Computed values

| crystal | space group | functional | result |
|---|---|---|---|
| Ag4Cd2SiGeS8 | Pm | GLLB-SC | calculated VBM–CBM gap 2.09 eV |
| AgAl3As2Se2 | P-4m2 | r2SCAN | calculated direct band gap 1.649 eV |